Computed values

## alpha-Al2O3 (R-3c), Nb on Al's site, charge -1, spin 3/2, about C3 symmetry, nucleus: Al with 6 O at 1.81 to 1.98 Å, 3.55 Å from the atom with the most spin, mean of 3 alike
r2SCAN on HSE06 geometries results
remark: the isotropic part lacks core polarization
²⁷Al Fermi contact coupling A_iso: 7.02 MHz
²⁷Al anisotropic hyperfine constant b (A∥ = a + 2b): 0.57 MHz

## wurtzite AlN (P63mc, no. 186), Be_{Al}–V_{Al} pair, charge -1, spin 3/2, about Cs symmetry, nucleus: Al with 4 N at 1.87 to 1.91 Å, 1.87 Å from the atom with the most spin, mean of 2 alike
DD-PBE0 on HSE06 geometries results
remark: a state with opposed spins is lower; the ground state is unsure; the isotropic part lacks core polarization
²⁷Al Fermi contact coupling A_iso: -10.2 MHz
²⁷Al anisotropic hyperfine constant b (A∥ = a + 2b): 0.31 MHz